formula  space group  functional  result
V3CSe3  P21/m  DFT-r2SCAN  V 3d electron count per atom (filled states) 3.8; barycentre of the filled part of the V 3d band referenced to the Fermi energy -2.60 eV; C 2p electron count per atom (filled states) 3.4; barycentre of the filled part of the C 2p band referenced to the Fermi energy -4.33 eV; Se 4p electron count per atom (filled states) 4.5; barycentre of the filled part of the Se 4p band referenced to the Fermi energy -3.48 eV
NH4SCN  P21/c, #14  r²SCAN+rVV10 shifted to the HSE06 gap  direct absorption edge (α = 1 μm⁻¹) 5.68 eV; calculated absorption onset relative to the band gap 0.22 eV; direct absorption edge (α = 10 μm⁻¹) 5.92 eV; direct contribution to the absorption coefficient at 589 nm 0.00 per μm; photovoltaic efficiency limit of a 0.5 μm film from direct optical transitions 0.0 %
Sr3FeRhO7  I4mm, #107  DFT-HSE06  calculated energy gap 0.00 eV
H2Te2S4  P1, #1  r²SCAN+rVV10  effective mass of holes at an angle of 11° to [1−11] 0.57 m_0; effective mass of holes at an angle of 27° to [10−1] 3.0 m_0; effective mass of holes at an angle of 22° to [110] 5.2 m_0
Sc2Fe2Ga2C  C2/m, #12  DFT-r2SCAN  elastic stiffness constant C11 205 GPa; elastic stiffness constant C12 76.0 GPa; elastic stiffness constant C13 52.0 GPa; elastic stiffness constant C22 170 GPa; elastic stiffness constant C23 95.9 GPa; elastic stiffness constant C33 165 GPa
Ca2Ag7Al3  P2/m  DFT-r2SCAN  calculated energy gap 0.00 eV
Mg2NiIn2  I41/amd, #141  DFT-r2SCAN  V/N 20.4 A^3/atom
YAu4Al3  P4/mmm, #123  DFT-r2SCAN  V/N 19.2 A^3/atom
K6InSn2  R-3m, #166  DFT-r2SCAN  calculated energy gap 0.00 eV
Fe(H2PO4)2·2H2O  P21/c, #14  r²SCAN+U+rVV10  effective mass of holes in the a direction 32 m_0
Mg3IrSi3  C2/m, #12  DFT-r2SCAN  calculated energy gap 0.00 eV
Ca2PtGa  R3m, #160  r²SCAN+rVV10  average net Bader charge per Ca atom 1.15 e; average net Bader charge per Pt atom -2.07 e; average net Bader charge per Ga atom -0.24 e
Sr2Bi2O5  Pnma, #62  DFT-r2SCAN  energy separation between the two highest valence bands 0.00 eV
Cs2Ag2HfTe4  C222, #21  r²SCAN+rVV10  energy separation between the two highest valence bands 0.40 eV
Heusler Co2NbGa  -  DFT-r2SCAN  real part of the dielectric constant at a wavelength of 633 nm 36; imaginary part of the dielectric function at 633 nm 15
CsCm(SeO4)2  P-3, #147  DFT-r2SCAN  V/N 19.8 A^3/atom